Simulation summary

r2SCAN+rVV10 with HSE06 band edges gives Fm-3m Au(100) on Fm-3m NaF(100) (remark: this method failed a lab check: a barrier's change between two metals on one substrate) an n-type barrier height of 4.96 eV and a p-type barrier height of 3.88 eV. r2SCAN+rVV10 with HSE06 band edges gives P63/mmc Zn(0001) on Fm-3m Na2Te(111) (remark: this method failed a lab check: a barrier's change between two metals on one substrate) an n-type barrier height of 0.929 eV and a p-type barrier height of 1.79 eV. r2SCAN+rVV10 with HSE06 band edges gives hexagonal TaB₂ (0001)/hexagonal MoTe₂ (0001) (remark: this method failed a lab check: a barrier's change between two metals on one substrate) an n-type barrier height of 0.427 eV and a p-type barrier height of 0.782 eV. r2SCAN+rVV10 with HSE06 band edges gives Pm-3m RuAl(100) on Pa-3 ZnSe2(100) (remark: this method failed a lab check: a barrier's change between two metals on one substrate) an n-type barrier height of 0.468 eV and a p-type barrier height of 1.18 eV. r2SCAN+rVV10 with HSE06 band edges predicts that fcc Ag (100)/cubic SrO (100) (remark: this method failed a lab check: a barrier's change between two metals on one substrate) has an n-type barrier height of 2.41 eV and a p-type barrier height of 2.37 eV. r2SCAN with HSE06 band edges gives a Hf/BAs (001) stack (remark: this method failed a lab check: a barrier's change between two contacts on one III–V crystal; this method failed a lab check: a barrier's change between two nitrides or other such compounds on Si or Ge) an n-type barrier height of 1.28 eV and a p-type barrier height of 0.481 eV. r2SCAN with HSE06 band edges gives a V/In₂AsP (110) stack (remark: this method failed a lab check: a barrier's change between two contacts on one III–V crystal; this method failed a lab check: a barrier's change between two nitrides or other such compounds on Si or Ge) an n-type barrier height of -0.0310 eV and a p-type barrier height of 0.782 eV. r2SCAN+rVV10 with HSE06 band edges predicts that 1T-PdTe₂ (0001)/cubic GeTe (111) (remark: this method failed a lab check: a barrier's change between two metals on one substrate) has an n-type barrier height of 0.494 eV and a p-type barrier height of -0.212 eV. r2SCAN+rVV10 with HSE06 band edges gives fcc Al (110)/orthorhombic KNbO₃ (010) (remark: this method failed a lab check: a barrier's change between two metals on one substrate) an n-type barrier height of -0.101 eV and a p-type barrier height of 3.39 eV. r2SCAN+rVV10 with HSE06 band edges gives P-3m1 PdTe2(0001) on R-3 Ba2BiSbO6(0001) (remark: this method failed a lab check: a barrier's change between two metals on one substrate) an n-type barrier height of 2.33 eV and a p-type barrier height of 0.368 eV. r2SCAN+rVV10 with HSE06 band edges gives P63/mmc Hf3Al3C5(0001) on F-43m CdSe(110) (remark: this method failed a lab check: a barrier's change between two metals on one substrate) an n-type barrier height of -0.127 eV and a p-type barrier height of 1.52 eV. r2SCAN+rVV10 with HSE06 band edges predicts that Ru (0001) deposited on SrO (001) has an n-type barrier height of 3.00 eV. r2SCAN+rVV10 with HSE06 band edges gives Fm-3m Al(111) on P-3m1 BaMg2P2(0001) (remark: this method failed a lab check: a barrier's change between two metals on one substrate) an n-type barrier height of 0.417 eV and a p-type barrier height of 1.34 eV. r2SCAN+rVV10 with HSE06 band edges gives orthorhombic Pd₃Te₂ (010)/hexagonal ScAl₃C₃ (0001) (remark: this method failed a lab check: a barrier's change between two metals on one substrate) an n-type barrier height of 0.793 eV and a p-type barrier height of -0.0629 eV. r2SCAN+rVV10 with HSE06 band edges gives cubic TiRu (110)/rhombohedral RbDyO₂ (101̄4), fit 2 (remark: this method failed a lab check: a barrier's change between two metals on one substrate; 4f levels left out) an n-type barrier height of 1.23 eV and a p-type barrier height of 3.81 eV. r2SCAN with HSE06 band edges gives a Ru₂Si/Si (111) stack an n-type barrier height of 0.660 eV and a p-type barrier height of 0.459 eV.